HSE06 hybrid DFT gives a potassium-on-carbon substitution (K_{C}) in 4H-carborundum (P6_3mc, no. 186) (2b site, CN = 4 (Si), d_avg = 1.88 Å) a minimum K–Si interatomic distance in charge state -1 of 2.69 angstrom, a K off-site displacement, q = -1 of 0.05 angstrom, a minimum K–Si interatomic distance in charge state -2 of 2.70 angstrom and a K off-site displacement, q = -2 of 0.06 angstrom.